First-principles data

Task: estimate the G0W0@ωB97X-D3(BJ)//ωB97X-D3(BJ) result for gaseous TaCl4(OPh) (name: tetrachloro(phenoxo)tantalum) (remark: not checked against measurements).
Answer: vertical ionization energy from occupied level 25 (counted from the HOMO, degenerate levels as one) 24.8 eV, vertical ionization energy from occupied level 26 (counted from the HOMO, degenerate levels as one) 25.3 eV, vertical ionization energy from occupied level 27 (counted from the HOMO, degenerate levels as one) 26.7 eV and vertical ionization energy from occupied level 28 (counted from the HOMO, degenerate levels as one) 31.9 eV

Q: What does G0W0@ωB97X-D3(BJ)//ωB97X-D3(BJ) give for gaseous IrCp(PF3) (name: (cyclopentadienyl)(trifluorophosphine)iridium) (remark: not checked against measurements; a ground state's spin is unsure)?
A: The vertical ionization energy from occupied level 25 (counted from the HOMO, degenerate levels as one) is 18.9 eV, the vertical ionization energy from occupied level 26 (counted from the HOMO, degenerate levels as one) is 22.1 eV, the vertical ionization energy from occupied level 27 (counted from the HOMO, degenerate levels as one) is 23.2 eV, the vertical ionization energy from occupied level 28 (counted from the HOMO, degenerate levels as one) is 27.7 eV, the vertical ionization energy from occupied level 29 (counted from the HOMO, degenerate levels as one) is 37.7 eV and the vertical ionization energy from occupied level 30 (counted from the HOMO, degenerate levels as one) is 39.2 eV.

Task: estimate the G0W0@ωB97X-D3(BJ)//ωB97X-D3(BJ) result for gaseous Rh(iPr-amd)(CO) (name: carbonyl(N,N'-diisopropylacetamidinato)rhodium) (remark: not checked against measurements).
Answer: vertical ionization energy from occupied level 25 (counted from the HOMO, degenerate levels as one) 20.2 eV, vertical ionization energy from occupied level 26 (counted from the HOMO, degenerate levels as one) 22.3 eV, vertical ionization energy from occupied level 27 (counted from the HOMO, degenerate levels as one) 23.6 eV, vertical ionization energy from occupied level 28 (counted from the HOMO, degenerate levels as one) 25.0 eV, vertical ionization energy from occupied level 29 (counted from the HOMO, degenerate levels as one) 26.9 eV and vertical ionization energy from occupied level 30 (counted from the HOMO, degenerate levels as one) 29.1 eV

Q: What does G0W0@ωB97X-D3(BJ)//ωB97X-D3(BJ) give for gaseous Pt(OH)(acac) (name: (acetylacetonato)(hydroxo)platinum) (remark: not checked against measurements)?
A: The vertical ionization energy from occupied level 25 (counted from the HOMO, degenerate levels as one) is 29.1 eV and the vertical ionization energy from occupied level 26 (counted from the HOMO, degenerate levels as one) is 32.3 eV.